First-principles data

GFN1-xTB (tight binding) gives AlGa<sub>2</sub>In<sub>3</sub>N<sub>6</sub> (R3) a shear modulus (VRH average) of 36.45 GPa, an isotropic Young's modulus in the Voigt–Reuss–Hill (VRH) scheme of 95.72 GPa, an elastic tensor component C<sub>11</sub> of 135.9 GPa, an elastic tensor component C<sub>12</sub> of 60.09 GPa, an elastic tensor component C<sub>13</sub> of 54.50 GPa and an elastic tensor component C<sub>33</sub> of 159.5 GPa.
DFT (r2SCAN) gives SnCdK<sub>2</sub>S<sub>4</sub> (I-4) an average volume per atom of 28.8 Å3/atom.